Crystal	Case	Theory	Remark	Bond length d(O-Hf) [Å]	Substrate–adsorbate bond distance d(O–Hf) [Å]
fluorine-terminated m-HfO₂(001) with a bridging F density of 7.6 nm⁻²	surface O atom (bonded to 2 Hf, and to Hf of the adsorbate; 0.2 Å below the adsorbate-free surface's top heavy atom) beside intact adsorbed HfCl4, adsorbed at a surface density of 0.95 × 10¹⁴ per cm²	r²SCAN+rVV10	one of several forms of this termination; the surface is metastable, as it has a lower form	2.05	2.06